First-principles data

Zr₃GeO₈ (Cmmm) was studied in HSE06@PBE, where its calculated largest Eg near the Fermi energy equals 4.206 eV and its calculated energy gap between occupied and unoccupied states equals 4.206 eV. A neutral Cu interstitial in AlGa₂PAs₂ (P3m1) (24-atom cell) was studied in PBE0 (remark: doubtful), where its calculated largest Eg near the Fermi energy equals 1.187 eV, its total spin moment per cell equals 0.497 μB and its largest on-site spin moment equals 0.030 μB. A Bi atom occupying a Ti lattice site (site 2 of 2) in Ti₂SrBaO₆ (R3m) (12.5% Bi) was studied in PBEsol+U (remark: doubtful), where its calculated largest Eg near the Fermi energy equals 1.097 eV. In the lab, Ba0.5Sr0.5TiO3 (alloy, Pm-3m) shows an optical gap of 3.05 eV (film, spin-coated at 5500 rpm on Si, annealed at 850 C, Tauc plot from reflectance). Within PBE0, a Sn atom occupying an As lattice site (next to 4 Al) in Al₄GaInAs₆ (P2) (1 in 12) is found to have a calculated largest Eg near the Fermi energy of 0.841 eV, a calculated energy gap between occupied and unoccupied states of 0.000 eV, a total spin moment per cell of 1 μB and a largest on-site spin moment of 0.346 μB.